Simulation summary

compound; space group; system; method; remark; result
HfO2; Pca21; F on O's site next to Zr on Hf's site; HSE06; shallow levels aren't counted; highest stable q 1 e
4H-SiC; -; (Al_Si + Ge_Si) complex; HSE06; shallow levels aren't counted; "highest stable q 0 e; most negative stable charge state -1 e"
alpha-quartz SiO2; -; (As_Si + C_Si) complex; HSE06; shallow levels aren't counted; highest stable q 1 e
α-GaN; -; (Al_Ga + Li_Ga) complex; HSE06; shallow levels aren't counted; "highest stable q 1 e; most negative stable charge state -2 e"
Si-I; -; (B_Si + Te_Si) complex; HSE06; shallow levels aren't counted; "highest stable q 1 e; most negative stable charge state 0 e"
α-Al2O3; -; (Si_Al + Zn_Al) complex; HSE06; shallow levels aren't counted; highest stable q 2 e
2H-AlN; -; (C_N + Zn_Al) complex; HSE06; "C_N–Zn_Al(+4) can rearrange into a lower defect; C_N–Zn_Al(+4) may not be converged; shallow levels aren't counted"; highest stable q 4 e
bixbyite In2O3; Ia-3; (Ti_In + Zn_In) complex; HSE06; "the host may rearrange around Ti_In–Zn_In(+2); shallow levels aren't counted"; highest stable q 2 e
monoclinic Ga2O3; -; (F_O + Li_Ga) complex; HSE06; shallow levels aren't counted; "highest stable q 2 e; most negative stable charge state -1 e"
Ga1 In1 O4 Zn1; P2/m; (N_O + V_O) complex, ordered mixed crystal; HSE06; "the host may rearrange around N_O–v_O(+7); N_O–v_O(+7) may not be converged; shallow levels aren't counted"; highest stable q 7 e
m-ZrO2; -; (N_O + Sc_Zr) complex; HSE06; "N_O–Sc_Zr(+4) may not be converged; shallow levels aren't counted"; highest stable q 4 e